DFT results

With DFT-r2SCAN, we obtain for SrZrSO6 (P312, trigonal) (shear strain of +2.4% between the [11-20] and [0001] directions) a strain energy per atom of 0.938 meV atom⁻¹ and a shearing stress of 0.942 GPa.
With DFT-r2SCAN, we obtain for scheelite lanthanum orthoniobate ([001] axis strained uniaxially by -1.5%) a strain energy per atom of 1.344 meV atom⁻¹ and a stress along the uniaxial loading direction (positive for tension) of -2.033 GPa.
Calculations on indium aluminum phosphide (InAl4P5) (Imm2, orthorhombic) (shear strain of +2.25% between the [100] and [001] directions) with GFN1-xTB (tight binding) yield a strain energy per atom of 1.575 meV atom⁻¹ and a shearing stress of 1.001 GPa.
Calculations on Sr2GeSe4 (Ama2, orthorhombic) (-0.75% equibiaxial strain in (001)) with DFT-r2SCAN yield a strain energy per atom of 0.525 meV atom⁻¹ and a mean in-plane stress (negative in compression) of -0.394 GPa.
With r2SCAN+SOC, we obtain for antiperovskite Ca3SnO (Pm-3m, cubic) (uniaxial [111] strain of -4.5%, laterally clamped) a strain energy per atom of 20.06 meV atom⁻¹ and a stress along the uniaxial loading direction (positive for tension) of -6.799 GPa.
Calculations on molybdenum diarsenide (MoAs2) (C2/m, monoclinic) ([001] axis strained uniaxially by +4.5%) with MACE-MPA-0 (machine-learned potential) yield a strain energy per atom of 24.05 meV atom⁻¹ and a stress along the uniaxial loading direction (positive for tension) of 9.899 GPa.
Calculations on GeSi3 (Cmcm, orthorhombic) ((001) in-plane biaxial strain of -2.25%, no out-of-plane cell relaxation) with Tersoff (force field) yield a strain energy per atom of 15.36 meV atom⁻¹ and a mean in-plane stress (negative in compression) of -5.565 GPa.
Calculations on Sn6Si3Ge (R3m, rhombohedral) ([11-20] axis strained uniaxially by -0.5%) with DFT (LDA) yield a strain energy per atom of 0.133 meV atom⁻¹ and a stress along the uniaxial loading direction (positive for tension) of -0.363 GPa.
Calculations on sodium lead sulfide (Na2Pb2S3) (C2/m, monoclinic) ([001] axis strained uniaxially by +1.5%) with r2SCAN+rVV10+SOC yield a strain energy per atom of 0.497 meV atom⁻¹ and a stress along the uniaxial loading direction (positive for tension) of 0.387 GPa.
Calculations on RbCaH2F (P4/mmm, tetragonal) ([100] axis strained uniaxially by +1.6%) with DFT (LDA) yield a strain energy per atom of 0.939 meV atom⁻¹ and a stress along the uniaxial loading direction (positive for tension) of 1.132 GPa.
With rSCAN, we obtain for zinc blende ZnO ([001] axis strained uniaxially by +1.2%) a strain energy per atom of 0.360 meV atom⁻¹ and a stress along the uniaxial loading direction (positive for tension) of 0.715 GPa.
Calculations on beryllium cadmium selenide (BeCdSe2) (P-4m2, tetragonal) ((001) in-plane biaxial strain of +1%, no out-of-plane cell relaxation) with WC yield a strain energy per atom of 1.746 meV atom⁻¹ and a mean in-plane stress (negative in compression) of 1.280 GPa.
With DFT-r2SCAN, we obtain for In3Al2P3As2 (Imm2, orthorhombic) (+2% equibiaxial strain in (001)) a strain energy per atom of 6.042 meV atom⁻¹ and a mean in-plane stress (negative in compression) of 1.936 GPa.
Calculations on Pb2SeTe (P4/nmm, tetragonal) (+0.8% equibiaxial strain in (001)) with r2SCAN+rVV10 yield a strain energy per atom of 1.690 meV atom⁻¹ and a mean in-plane stress (negative in compression) of 1.044 GPa.
With DFT-PBEsol, we obtain for potassium tantalum arsenide (KTaAs2) (I-42d, tetragonal) (-0.8% equibiaxial strain in (001)) a strain energy per atom of 0.389 meV atom⁻¹ and a mean in-plane stress (negative in compression) of -0.233 GPa.
Calculations on rhombohedral elemental antimony (R-3m, rhombohedral) (-0.5% equibiaxial strain in (11-20)) with SevenNet-l3i5 (machine-learned potential) yield a strain energy per atom of 0.300 meV atom⁻¹ and a mean in-plane stress (negative in compression) of -0.303 GPa.
With GFN1-xTB (tight binding), we obtain for TiSi3C4 (Pmm2, orthorhombic) (+0.5% equibiaxial strain in (001)) a strain energy per atom of 0.507 meV atom⁻¹ and a mean in-plane stress (negative in compression) of 1.423 GPa.
With MACE-MPA-0+D3(BJ) (machine-learned potential), we obtain for lanthanum iridium oxide (La6IrO12) (R-3, rhombohedral) ([0001] axis strained uniaxially by +0.8%) a strain energy per atom of 0.431 meV atom⁻¹ and a stress along the uniaxial loading direction (positive for tension) of 1.070 GPa.
With DFT (LDA), we obtain for Bi2ScAlO6 (R3) (+1.5% biaxial strain in the (0001) plane) a strain energy per atom of 5.508 meV atom⁻¹ and a mean in-plane stress (negative in compression) of 5.163 GPa.
Calculations on rubidium sodium sulfide (RbNaS) (P4/nmm, tetragonal) ([001] axis strained uniaxially by -1%) with PET-MAD-S 1.6 (machine-learned potential) yield a strain energy per atom of 0.208 meV atom⁻¹ and a stress along the uniaxial loading direction (positive for tension) of -0.244 GPa.
With PET-OMAD-S+D3(BJ) (machine-learned potential), we obtain for InGa2AlP4 (P-42m) (-0.5% biaxial strain in the (001) plane) a strain energy per atom of 0.340 meV atom⁻¹ and a mean in-plane stress (negative in compression) of -0.533 GPa.
With DFT-r2SCAN, we obtain for CdAlSiN3 (P21, monoclinic) ((100) in-plane biaxial strain of +3%, no out-of-plane cell relaxation) a strain energy per atom of 28.45 meV atom⁻¹ and a mean in-plane stress (negative in compression) of 12.62 GPa.
With rVV10, we obtain for TeSe2 (C2/m, monoclinic) ([001] axis strained uniaxially by +1%) a strain energy per atom of 0.422 meV atom⁻¹ and a stress along the uniaxial loading direction (positive for tension) of 0.477 GPa.
With DFT-PBEsol, we obtain for lead titanium oxide (Pb2Ti3O8) (C2/m, monoclinic) (+1% equibiaxial strain in (010)) a strain energy per atom of 1.262 meV atom⁻¹ and a mean in-plane stress (negative in compression) of 1.457 GPa.
Calculations on Sr2TaNO3 (Cmcm) (-1.2% biaxial strain in the (010) plane) with r2SCAN+rVV10 yield a strain energy per atom of 3.781 meV atom⁻¹ and a mean in-plane stress (negative in compression) of -3.482 GPa.
Calculations on Pb4SSe2Te (P2/m) (-1.6% biaxial strain in the (001) plane) with DFT-PBEsol yield a strain energy per atom of 2.989 meV atom⁻¹ and a mean in-plane stress (negative in compression) of -1.091 GPa.
With DFT-PBEsol, we obtain for half-Heusler TaFeSb (+2.4% equibiaxial strain in (111)) a strain energy per atom of 18.03 meV atom⁻¹ and a mean in-plane stress (negative in compression) of 6.955 GPa.
Calculations on diarsenic triselenide (As2Se3) (P-3m1, trigonal) (+2.4% equibiaxial strain in (0001)) with SevenNet-l3i5+D3(BJ) (machine-learned potential) yield a strain energy per atom of 6.943 meV atom⁻¹ and a mean in-plane stress (negative in compression) of 1.940 GPa.
Calculations on indium gallium aluminum phosphide (InGaAl2P4) (Cm, monoclinic) (-3% equibiaxial strain in (001)) with GFN1-xTB (tight binding) yield a strain energy per atom of 15.66 meV atom⁻¹ and a mean in-plane stress (negative in compression) of -3.771 GPa.
Calculations on hafnium niobium nitride (HfNb2N) (P4/nmm, tetragonal) (+1% equibiaxial strain in (001)) with r2SCAN+SOC yield a strain energy per atom of 2.878 meV atom⁻¹ and a mean in-plane stress (negative in compression) of 2.874 GPa.
With rVV10, we obtain for sulfur(VI) oxide (SO3) (P21/c, monoclinic) (shear strain of +3% between the [001] and [010] directions) a strain energy per atom of 0.284 meV atom⁻¹ and a shearing stress of 0.232 GPa.
Calculations on TeAsCl (P63mc, hexagonal) ([1-100] axis strained uniaxially by -1.2%) with PET-MAD-S 1.6+D3(BJ) (machine-learned potential) yield a strain energy per atom of 0.694 meV atom⁻¹ and a stress along the uniaxial loading direction (positive for tension) of -0.679 GPa.